Computed values

* clean Ru(0001), reaction Hf(MeCp)2Me(OMe) → C14H19HfO* + H* (by C-H scission; Hf(MeCp)2Me(OMe) = methoxo(methyl)bis(methylcyclopentadienyl)hafnium) at a full inhibitor layer of pyridine (bound by pyridine → pyridine*; 2.5 per nm²), less one molecule per cell,, 1.57 nm² supercell, gas pressure 10 Pa: transition-state theory on r2SCAN+rVV10 (remark: not checked against measurements; an unconfirmed saddle; assumes that the H is carried off; with estimated vibrations) log10 of the net rate per site in s⁻¹, ignoring competing reactions (150 °C) 4.1, log10 of the net rate per site in s⁻¹, ignoring competing reactions (250 °C) 4.1, log10 of the net rate per site in s⁻¹, ignoring competing reactions (350 °C) 4.0
* monoclinic HfO2 (space group P21/c), interstitial Mo, net spin 1 μB at charge -3 and 0 μB at charge -4: DD-r2SCAN (remark: one charge is never the lowest (negative U); such barriers missed their lab check, and real ones can be far lower) classical capture barrier from the configuration-coordinate curves (electron capture at charge -3) 0.14 eV, Marcus capture barrier (electron capture at charge -3) 0.09 eV
* amorphous indium gallium zinc oxide with an atomic ratio of In:Ga:Zn = 1:2:1, O atom (bonded to 2 Ga and 1 Zn; 3.54 Å from the defect) at an O vacancy holding one H (charge +1; as H on metal; the missing O was bonded to 1 In, 1 Ga and 1 Zn; nearest metals Ga at 1.8 Å, In at 2.1 Å, Zn at 2.5 Å, Ga at 2.8 Å and Zn at 3.4 Å): LAK on r2SCAN geometries (remark: such values missed their lab check; a learned potential made the glass) quadrupole coupling C_Q of ¹⁷O 4.73 MHz
* polar orthorhombic Hf0.5Zr0.5O2 (space group Pca2_1) with 12.5% of the cations replaced by La and 6.25% of the anions replaced by F, zero stress, single Hf14Zr14La4O60F4 SQS, homogeneous polarization switching via the tetragonal phase: r2SCAN+rVV10 (remark: the tetragonal structure is distorted) volume per cation site (at the transition state) 35.40 Å³, theoretical band gap (at the transition state) 4.63 eV